Simulation summary

When GaInPSb (space group Pmm2, orthorhombic) is calculated with vdW-DF2 (remark: without LO-TO splitting), the maximum zone-center phonon frequency (no LO-TO splitting) is 274 cm-1.